crystal	space group	system	theory	remark	result
scheelite-type ZrSiO$_4$	-	substitutional nitrogen impurity at the oxygen site, dopant: N, 12.5%	PBE	-	net spin magnetic moment per cell 1 Bohr magnetons; maximum local spin moment 0.512 Bohr magnetons
WO$_3$	P$\bar{4}$2$_1$m, No. 113	substitutional fluorine impurity at the oxygen site (next to 1 W), site fraction 1/24	HSE06	doubtful	net spin magnetic moment per cell 0.500 Bohr magnetons; maximum local spin moment 0.073 Bohr magnetons
Mg4GeSnO8	P3m1	Li substituting for Mg (site 2 of 2), 1 in 8	LDA	-	net spin magnetic moment per cell 0.999 Bohr magnetons; maximum local spin moment 0.190 Bohr magnetons
YInAlGaO$_6$	R3, No. 146	substitutional zinc impurity at the indium site, site fraction 1/4	AM05+U	-	net spin magnetic moment per cell 0.998 Bohr magnetons; maximum local spin moment 0.094 Bohr magnetons
paradamite (HZn$_2$AsO$_5$)	-	substitutional silicon impurity at the arsenic site, site fraction 1/4	r²SCAN+D4	doubtful	net spin magnetic moment per cell 1 Bohr magnetons
Ca3AsCl3	Pm-3m	O substituting for Cl, 1 in 12	SCAN	doubtful: the moment doesn't fit the electron count, so bands are partly filled on this k-mesh	net spin magnetic moment per cell 0.778 Bohr magnetons; maximum local spin moment 0.077 Bohr magnetons
Mg$_2$OsH$_6$	Fm$\bar{3}$m, No. 225	substitutional sodium impurity at the magnesium site, site fraction 1/8	vdW-DF-C09	-	net spin magnetic moment per cell 1 Bohr magnetons; maximum local spin moment 0.211 Bohr magnetons
ZnSiN2	R-3m	neutral N vacancy, 28-atom cell	PBEsol	-	net spin magnetic moment per cell 0.905 Bohr magnetons; maximum local spin moment 0.053 Bohr magnetons
B$_2$AsSb	R3m, No. 160	neutral arsenic-site vacancy, 28-atom simulation cell	PBE	-	net spin magnetic moment per cell 1 Bohr magnetons; maximum local spin moment 0.169 Bohr magnetons
rock-salt ScN	Fm$\bar{3}$m, No. 225	substitutional vanadium impurity at the scandium site, site fraction 1/16	PBE	-	net spin magnetic moment per cell 1.187 Bohr magnetons; maximum local spin moment 0.823 Bohr magnetons
triclinic KIO3	P1	Si substituting for I (site 4 of 4), 12.5% Si	PBE+D3(BJ)	doubtful	net spin magnetic moment per cell 0.000 Bohr magnetons; maximum local spin moment 0.000 Bohr magnetons
Ba$_2$TiPbO$_6$	Fm$\bar{3}$m, No. 225	neutral barium-site vacancy, 30-atom simulation cell	PBEsol	doubtful: the moment doesn't fit the electron count, so bands are partly filled on this k-mesh	net spin magnetic moment per cell 1.847 Bohr magnetons; maximum local spin moment 0.122 Bohr magnetons
double perovskite Ba2MgWO6	Fm-3m	neutral Mg interstitial, 30-atom cell	PBE	doubtful	net spin magnetic moment per cell 0.000 Bohr magnetons; maximum local spin moment 0.000 Bohr magnetons
ordered Hf$_{0.75}$Zr$_{0.25}$O$_2$	P$\bar{4}$m2, No. 115	substitutional bismuth impurity at the hafnium site (site 1 of 2), dopant: Bi, 16.7%	mBJ	doubtful	net spin magnetic moment per cell 0.375 Bohr magnetons; maximum local spin moment 0.085 Bohr magnetons
luzonite-type In$_{0.75}$Ga$_{0.25}$As	P$\bar{4}$3m, No. 215	neutral gallium-on-arsenic antisite defect, 32-atom simulation cell	PBE	doubtful: the moment doesn't fit the electron count, so bands are partly filled on this k-mesh	net spin magnetic moment per cell 0.889 Bohr magnetons; maximum local spin moment 0.202 Bohr magnetons
Pd$_3$P$_2$S$_8$	P$\bar{3}$m1, No. 164	substitutional tin impurity at the phosphorus site, site fraction 1/4	LDA	doubtful: the moment doesn't fit the electron count, so bands are partly filled on this k-mesh	net spin magnetic moment per cell 0.750 Bohr magnetons; maximum local spin moment 0.286 Bohr magnetons
spinel CdIn2O4	Fd-3m	neutral Cd vacancy, 28-atom cell	r²SCAN+D4	-	net spin magnetic moment per cell 2 Bohr magnetons; maximum local spin moment 0.422 Bohr magnetons
willemite-II Si$_3$N$_4$	-	substitutional gallium impurity at the silicon site, site fraction 1/12	PBE+D3(BJ)	-	net spin magnetic moment per cell 1 Bohr magnetons; maximum local spin moment 0.112 Bohr magnetons
AlBN$_2$	Cm, No. 8	neutral boron-site vacancy (site 1 of 2), 32-atom simulation cell	PBE	-	net spin magnetic moment per cell 2.999 Bohr magnetons; maximum local spin moment 0.597 Bohr magnetons
AlSnN$_2$H	P$\bar{6}$m2, No. 187	neutral aluminum-on-tin antisite defect, 30-atom simulation cell	rSCAN	doubtful	net spin magnetic moment per cell 0.382 Bohr magnetons; maximum local spin moment 0.054 Bohr magnetons
Ge	P$\bar{3}$m1, No. 164	neutral vacancy, 36-atom simulation cell	LDA	-	net spin magnetic moment per cell 0.000 Bohr magnetons; maximum local spin moment 0.000 Bohr magnetons
wurtzite InP	-	substitutional germanium impurity at the indium site, site fraction 1/18	PBE+D3(BJ)	doubtful	net spin magnetic moment per cell 0.000 Bohr magnetons; maximum local spin moment 0.000 Bohr magnetons
KNaSe	F$\bar{4}$3m, No. 216	substitutional strontium impurity at the potassium site, dopant: Sr, 25%	SCAN	doubtful	net spin magnetic moment per cell 0.481 Bohr magnetons; maximum local spin moment 0.016 Bohr magnetons
Heusler Co$_2$FeSi	-	substitutional germanium impurity at the silicon site, dopant: Ge, 25%	LAK	-	net spin magnetic moment per cell 24 Bohr magnetons; maximum local spin moment 3.145 Bohr magnetons